Crystal & Case & Functional & Remark & Segregation energy relative to a substitutional site in bulk IrAl (negative = favorable segregation) [eV] \\
\hline
Mn_Ir at the Σ5 (310)[001] STGB of CsCl-type IrAl & substituting for Ir 1.3 Å from the boundary plane, one solute atom per 0.85 nm² & DFT (r2SCAN) & not checked against measurements & -0.17 \\
Cl substituting for Al at the metastable form of the coincidence interface of IrAl(110) with O-terminated α-quartz SiO2(0001) & substituting for Al 0.2 Å from the interface plane, towards the SiO2, one solute atom per 1.27 nm², matched at 10:6 surface cells, rotated by 0°, SiO2 strained by 1.4% and -0.6% & DFT (r2SCAN) & not checked against measurements; an idealized interface, with no sites tried inside the SiO2; the partner has distorted; the clean interface may be only metastable; the host has moments that may be an artifact; the solute relaxes over 1 Å off that site & -3.20 \\